First-principles data

PBEsol (partly with r2SCAN force constants) + T-matrix and Boltzmann transport predicts that a substitutional C impurity at the In site (C_In) in In1 P1 (1×10²⁰ cm⁻³ neutral defects, each with 1 unpaired electron and carbon relaxed off-center) (remark: the same calculation in r2SCAN missed its lab check; leaves out scattering by the defect's spin or reorientation) has a lattice thermal conductivity at 300 K (free paths limited by boundaries to 20 nm) of 3.08 W/(m K), a lattice thermal conductivity at 300 K (free paths limited by boundaries to 100 nm) of 5.93 W/(m K) and a lattice thermal conductivity at 300 K (free paths limited by boundaries to 1000 nm) of 11.0 W/(m K).